Al2Hg2Te5 in C2
functional: r²SCAN+rVV10
volume: 32.5 Å³/atom

CuNaTe (0001) surface in P6_3/mmc
functional: the study of adsorption in HSE06+D4 (starting from r²SCAN's structures)
adsorption energy of CO by HSE06+D4: -0.47 eV

Li4Rb2O3 in I4/mmm
functional: optB86b-vdW
formation energy: -1.65 eV/atom

V12PtMg5O36 in P-1
functional: DFT (r2SCAN)
volume: 11.3 Å³/atom